Computed values

According to r²SCAN with HSE06 band edges, a titanium atom occupying a boron lattice site (Ti$_{B}$) in zinc-blende BP in F-43m (under the most favourable growth conditions for the dopant, Δμ_Ti = -2.24 eV and Δμ_B = -0.56 eV relative to the elemental phases) (remark: not converged with the cell's size; the defect may not keep this charge in a larger cell; not checked against measurements) has a ΔE$_{f}$(q = +2) with the Fermi energy at the VBM of 5.09 eV. According to LAK on r²SCAN geometries, an O atom (bonded to 1 In and 2 Ga; 3.23 Å from the defect) at an O vacancy holding two H (charge +2; as one H on metal and a hydroxyl; the missing O was bonded to 2 Ga and 1 Zn; nearest metals Ga at 1.7 Å, Zn at 1.9 Å, Ga at 2.5 Å, Ga at 3.1 Å and In at 3.5 Å) in amorphous oxide with a metal composition of In:Ga:Zn = 1:3:2 (remark: such values missed their lab check; a learned potential made the glass) has a ¹⁷O QCC (C_Q) of 4.41 MHz. According to scalar-relativistic r²SCAN, an isolated pair of neutral Kr and In atoms (lowest electronic state found, spin-unrestricted) has a difference between the numbers of majority- and minority-spin electrons at 0.3 Å of 3, a difference between the numbers of majority- and minority-spin electrons at 0.35 Å of 1, a difference between the numbers of majority- and minority-spin electrons at 0.4 Å of 1, a difference between the numbers of majority- and minority-spin electrons at 0.45 Å of 3, a difference between the numbers of majority- and minority-spin electrons at 0.5 Å of 3 and a difference between the numbers of majority- and minority-spin electrons at 0.6 Å of 3. According to r²SCAN+rVV10, wurtzite Al0.75Sc0.25N with Ca on 8.33% of the cation sites and Zr on 8.33% of the cation sites (stress-free, one quasi-random Al28Sc12Zr4Ca4N48 cell) (remark: this method missed its lab check) has an electromechanical coupling factor kt² of 22.0 %.